formula	space group	system	method	remark	result
InGaZnO4	P2/m	Sn-vacancy pair (Sn_In–V_Ga), Ga and Zn ordered in rows, charge -2, on the In site with 6 O at 2.17 to 2.23 Å, atom: O with 1 Ga at 1.81 Å and 2 Zn at 1.89 to 2.00 Å, 2.2 Å from the defect	HSE06 ΔSCF on r²SCAN geometries	such values missed their lab check	oxygen 1s core-electron binding energy minus its value at the same site in the defect-free lattice -1.89 eV; ΔE_B(O 1s) relative to the perfect-crystal O site average -1.62 eV
bare Ir(111)	-	O atom (in Cl3OW; bonded to W, and to Ir of the surface) of reacted WOCl4 (split into Cl3OW (on Ir) and Cl (on Ir)), coverage 0.98 per nm²	RPBE ΔSCF on r²SCAN+rVV10 geometries	not checked against measurements; other products may be lower	O 1s XPS chemical shift referenced to O bonded to W in the free WOCl4 molecule after addition of the adsorbate-free surface's work function -2.98 eV
amorphous oxide of Ga and Zn in the atomic ratio 2:1	-	O atom (neighbours Ga at 1.80 Å (which has 4 O), Ga at 1.85 Å (4 O), Zn at 2.00 Å (4 O); 3.36 Å from the defect) at an O vacancy (charge +2; the missing O was bonded to 2 Ga and 1 Zn; nearest metals Zn at 2.6 Å, Ga at 2.9 Å, Ga at 3.0 Å, Ga at 3.1 Å and Ga at 3.2 Å)	LAK ΔSCF on r²SCAN geometries	not checked against measurements; a learned potential made the glass; without the cell's charged background, about 0.2 eV higher per unit of positive charge	core-electron binding energy shift ΔCEBE of O 1s from the O mean in the defect-free film 0.10 eV
pristine Mo(110)	-	O atom (bonded to C and Si, and to Mo of the surface) of intact adsorbed SiMe3(OMe), surface coverage 0.89 nm⁻²	r²SCAN ΔSCF on r²SCAN+rVV10 geometries	not checked against measurements	core-level O 1s binding-energy shift (relative to O bonded to C and Si in gaseous SiMe3(OMe), after adding the adsorbate-free surface's work function) 0.12 eV; initial-state part of the O 1s shift (relative to O bonded to C and Si in gaseous SiMe3(OMe), after adding the adsorbate-free surface's work function) 2.68 eV; final-state (screening) part of the O 1s shift (relative to O bonded to C and Si in gaseous SiMe3(OMe), after adding the adsorbate-free surface's work function) -2.56 eV
clean NiAl(110)	-	O atom (bonded to C, and to Al of the surface; one of 2 alike) of intact adsorbed Cr(CO)6, surface coverage 1.08 nm⁻²	PBEsol ΔSCF on r²SCAN+rVV10 geometries	not checked against measurements; at best metastable, as a reacted form is lower	O 1s XPS chemical shift referenced to O bonded to C in the free Cr(CO)6 molecule after addition of the adsorbate-free surface's work function -3.32 eV
low quartz (SiO2)	-	Zr-O pair (Zr_Si–O_i), charge 0, atom: O with 1 O at 1.52 Å, 1 Si at 1.68 Å and 1 Zr at 2.17 Å, bonded to the defect's own O	PBEsol ΔSCF on r²SCAN geometries	such values missed their lab check; less sure, as charge may have moved towards the hole	O 1s core-level shift (CLS) referenced to the ideal bulk crystal 1.41 eV
HfO2 on In-terminated InAs(001)	-	O atom (bonded to 3 Hf at 1.94 to 2.09 Å; 5.5 Å into the amorphous HfO2 from the interface) in a stack	PBEsol ΔSCF on HSE06 geometries	atoms' shifts narrowly missed their lab check; one small model of the interface	ΔBE(O 1s) vs. the amorphous HfO2 interior mean -0.09 eV; initial-state O 1s CLS (vs. a-HfO2 interior average) -0.16 eV; O 1s binding-energy shift due to final-state effects (reference: average line inside the amorphous HfO2 film) 0.07 eV
amorphous Al2O3 film on amorphous InGaZn4O7	-	O atom (bonded to 1 Si at 1.68 Å, 1 Ga at 1.90 Å and 1 Zn at 2.07 Å; bonded to the added Si; 3.7 Å into the amorphous InGaZn4O7 from the interface) at Si on Zn's site with added H (charge +3; 2.3 Å into the amorphous InGaZn4O7 from the interface) in a stack	HSE06 ΔSCF	atoms' shifts narrowly missed their lab check; one small model of the interface; includes a wider rearrangement of the stack	ΔE_B(O 1s) referenced to the average line position inside the a-InGaZn4O7 layer without the defect 2.17 eV